DFT results

pristine hexagonal La2O3(0001), Mo atom (in F5Mo; bonded to 5 F, and to O of the surface) of reacted MoF6 (split into F5MoO (with O from the slab, on La) and F (on La)), coverage 0.83 per nm² | r2SCAN ΔSCF on r2SCAN+rVV10 geometries (remark: not checked against measurements; other products may be lower; a little less sure, as it converged slowly; less sure for a transition metal in a compound) | Mo 3d5/2 BE shift from Mo with 6 bonded F neighbors in MoF6 vapor: -5.83 eV | screening contribution to the Mo 3d5/2 binding energy shift with respect to Mo bound to 6 F atoms in gaseous MoF6: -3.73 eV
Ru(0001) (clean surface), Mo atom (bonded to 4 N, and to Ru of the surface) of intact adsorbed Mo(NtBu)2(NMe2)2, coverage 0.63 per nm² | r2SCAN ΔSCF on r2SCAN+rVV10 geometries (remark: not checked against measurements; partly dissociated, with a bond stretched by over 18%; less sure for a transition metal in a compound) | core-level Mo 3d5/2 binding-energy shift (relative to Mo bonded to 4 N in gaseous Mo(NtBu)2(NMe2)2, after adding the adsorbate-free surface's work function): -1.32 eV | initial-state part of the Mo 3d5/2 shift (relative to Mo bonded to 4 N in gaseous Mo(NtBu)2(NMe2)2, after adding the adsorbate-free surface's work function): 1.49 eV | final-state (screening) part of the Mo 3d5/2 shift (relative to Mo bonded to 4 N in gaseous Mo(NtBu)2(NMe2)2, after adding the adsorbate-free surface's work function): -2.81 eV